Calculated properties

crystal  case  method  remark  result
Al₂O₃/In-terminated InP(001)  model's 2 Al atoms bonded to six O in the amorphous Al2O3 in a stack  PBEsol on HSE06 geometries  atoms' shifts narrowly missed their lab check; one small model of the interface; the frozen core made Al's shifts 12% off in test molecules  average initial-state Al 2p core-level shift relative to the mean binding energy inside the amorphous Al₂O₃ 0.18 eV; min. initial-state Al 2p CLS (vs. a-Al₂O₃ interior average) 0.14 eV; maximum initial-state Al 2p XPS chemical shift, measured from the mean peak position inside the amorphous Al₂O₃ 0.21 eV
Al₂O₃/GaN(0001) interface  model's 5 Al atoms bonded to four O and one N in the amorphous Al2O3 in a stack  PBEsol on HSE06 geometries  atoms' shifts narrowly missed their lab check; one small model of the interface; the glass has partly ordered; the frozen core made Al's shifts 12% off in test molecules  average initial-state Al 2p core-level shift relative to the mean binding energy inside the amorphous Al₂O₃ 0.36 eV; min. initial-state Al 2p CLS (vs. a-Al₂O₃ interior average) 0.10 eV; maximum initial-state Al 2p XPS chemical shift, measured from the mean peak position inside the amorphous Al₂O₃ 0.70 eV
amorphous Al₂O₃ capped with amorphous HfO₂  model's 19 Al atoms bonded to four O in the amorphous Al2O3 in a stack  PBEsol on HSE06 geometries  atoms' shifts narrowly missed their lab check; one small model of the interface; the frozen core made Al's shifts 12% off in test molecules  average initial-state Al 2p core-level shift relative to the mean binding energy inside the amorphous Al₂O₃ -0.03 eV; min. initial-state Al 2p CLS (vs. a-Al₂O₃ interior average) -0.40 eV; maximum initial-state Al 2p XPS chemical shift, measured from the mean peak position inside the amorphous Al₂O₃ 0.35 eV
TiN(001)/amorphous Al₂O₃/TiN(001) with an excess of 5.2 O atoms nm⁻²  model's 29 Al atoms bonded to five O in the amorphous Al2O3 in a stack  PBEsol on r²SCAN geometries  atoms' shifts narrowly missed their lab check; one small model of the interface; the stack has a lower, rebuilt form; the shift's zero is unsure by a few tenths of an eV; the frozen core made Al's shifts 12% off in test molecules  mean Al 2p binding energy shift in the initial-state approximation, relative to the average binding energy in amorphous Al₂O₃ at 3–5.5 Å from the metal -0.11 eV; Al 2p ΔBE (initial state, min) vs. the a-Al₂O₃ average at 3–5.5 Å from the metal -0.79 eV; highest Al 2p binding energy shift in the initial-state approximation, relative to the average binding energy in amorphous Al₂O₃ at 3–5.5 Å from the metal 0.84 eV
Al₂O₃/cation-terminated In₀.₅Ga₀.₅As(001)  model's 27 Al atoms bonded to five O in the amorphous Al2O3 in a stack  PBEsol on HSE06 geometries  atoms' shifts narrowly missed their lab check; one small model of the interface; the alloy is an ordered stand-in; the frozen core made Al's shifts 12% off in test molecules  average initial-state Al 2p core-level shift relative to the mean binding energy inside the amorphous Al₂O₃ 0.02 eV; min. initial-state Al 2p CLS (vs. a-Al₂O₃ interior average) -0.53 eV; maximum initial-state Al 2p XPS chemical shift, measured from the mean peak position inside the amorphous Al₂O₃ 0.55 eV
amorphous Si₃N₄ capped with amorphous Al₂O₃  model's 6 Al atoms bonded to three O and one N in the amorphous Al2O3 in a stack  PBEsol on HSE06 geometries  atoms' shifts narrowly missed their lab check; one small model of the interface; the frozen core made Al's shifts 12% off in test molecules  average initial-state Al 2p core-level shift relative to the mean binding energy inside the amorphous Al₂O₃ 0.03 eV; min. initial-state Al 2p CLS (vs. a-Al₂O₃ interior average) -0.44 eV; maximum initial-state Al 2p XPS chemical shift, measured from the mean peak position inside the amorphous Al₂O₃ 0.71 eV
amorphous HfO₂ sandwiched between Ti₃AlC(001) electrodes  model's 3 Al atoms bonded to seven Ti and one O in the electrode in a stack  PBEsol on r²SCAN geometries  atoms' shifts narrowly missed their lab check; one small model of the interface; the stack's own moments are left out; the frozen core made Al's shifts 12% off in test molecules  mean Al 2p XPS binding-energy shift (initial-state approximation, referenced to the mean line position inside the electrode) 0.49 eV; minimum Al 2p initial-state CLS with respect to the average line position in the electrode interior 0.36 eV; maximum initial-state Al 2p core-level shift relative to the mean line inside the electrode 0.61 eV
amorphous Al2O3 on amorphous InGaZn4O7  model's 25 Al atoms bonded to four O in the amorphous Al2O3 in a stack  PBEsol on HSE06 geometries  atoms' shifts narrowly missed their lab check; one small model of the interface; the frozen core made Al's shifts 12% off in test molecules  average initial-state Al 2p core-level shift relative to the mean binding energy inside the amorphous Al₂O₃ 0.00 eV; min. initial-state Al 2p CLS (vs. a-Al₂O₃ interior average) -0.92 eV; maximum initial-state Al 2p XPS chemical shift, measured from the mean peak position inside the amorphous Al₂O₃ 0.90 eV
4H-SiC(0001)/Al₂O₃ interface structure  model's 19 Al atoms bonded to four O in the amorphous Al2O3 in a stack  PBEsol on HSE06 geometries  atoms' shifts narrowly missed their lab check; one small model of the interface; the frozen core made Al's shifts 12% off in test molecules  average initial-state Al 2p core-level shift relative to the mean binding energy inside the amorphous Al₂O₃ 0.12 eV; min. initial-state Al 2p CLS (vs. a-Al₂O₃ interior average) -0.77 eV; maximum initial-state Al 2p XPS chemical shift, measured from the mean peak position inside the amorphous Al₂O₃ 1.24 eV
a-Al₂O₃/1L-WSe₂ heterostructure  model's 29 Al atoms bonded to four O in the amorphous Al2O3 in a stack  PBEsol on HSE06+D3(BJ) geometries  atoms' shifts narrowly missed their lab check; one small model of the interface; the frozen core made Al's shifts 12% off in test molecules  average initial-state Al 2p core-level shift relative to the mean binding energy inside the amorphous Al₂O₃ -0.08 eV; min. initial-state Al 2p CLS (vs. a-Al₂O₃ interior average) -1.10 eV; maximum initial-state Al 2p XPS chemical shift, measured from the mean peak position inside the amorphous Al₂O₃ 0.65 eV
amorphous Al₂O₃ capped with amorphous ZrO₂  model's 19 Al atoms bonded to four O in the amorphous Al2O3 in a stack  PBEsol on HSE06 geometries  atoms' shifts narrowly missed their lab check; one small model of the interface; the frozen core made Al's shifts 12% off in test molecules  average initial-state Al 2p core-level shift relative to the mean binding energy inside the amorphous Al₂O₃ -0.06 eV; min. initial-state Al 2p CLS (vs. a-Al₂O₃ interior average) -0.42 eV; maximum initial-state Al 2p XPS chemical shift, measured from the mean peak position inside the amorphous Al₂O₃ 0.30 eV
amorphous Al2O3 between W(110) electrodes with 6.2 more O per nm²  model's 34 Al atoms bonded to five O in the amorphous Al2O3 in a stack  PBEsol on r²SCAN geometries  atoms' shifts narrowly missed their lab check; one small model of the interface; the stack has a lower, rebuilt form; the shift's zero is unsure by a few tenths of an eV; the frozen core made Al's shifts 12% off in test molecules  mean Al 2p binding energy shift in the initial-state approximation, relative to the average binding energy in amorphous Al₂O₃ at 3–5.5 Å from the metal 0.07 eV; Al 2p ΔBE (initial state, min) vs. the a-Al₂O₃ average at 3–5.5 Å from the metal -0.40 eV; highest Al 2p binding energy shift in the initial-state approximation, relative to the average binding energy in amorphous Al₂O₃ at 3–5.5 Å from the metal 0.92 eV